With SevenNet-0 (machine-learned potential), we obtain for trigonal lithium copper mercury antimonide Li2CuHgSb2 (P3m1) (2:2 superlattice) a volume of 21.4 Å³ per atom.